Calculated properties

Task: estimate the HSE06 on r2SCAN geometries result for an O atom (bonded to 4 In; 3.95 Å from the defect) at an O vacancy (charge +2; the missing O was bonded to 4 In; nearest metals In at 2.3 Å, In at 2.3 Å, In at 2.5 Å, In at 2.7 Å and Ga at 3.8 Å) in amorphous In-Ga oxide (In:Ga = 2:1) (remark: such values missed their lab check; a learned potential made the glass).
Answer: NQCC C_Q for ¹⁷O -2.56 MHz

Q: What does HSE06 on r2SCAN geometries give for an O atom (bonded to 1 In, 1 Ga and 1 Zn; 2.63 Å from the defect) at interstitial H (charge -1; as H on metal; nearest metals In at 1.9 Å, Ga at 1.9 Å, Zn at 2.6 Å, Ga at 2.8 Å and Zn at 3.1 Å) in amorphous 1:4:1 indium-gallium-zinc oxide (remark: such values missed their lab check; a learned potential made the glass; usually not the lowest form at this charge; includes a lasting rearrangement of the glass)?
A: The NQCC C_Q for ¹⁷O is 3.69 MHz.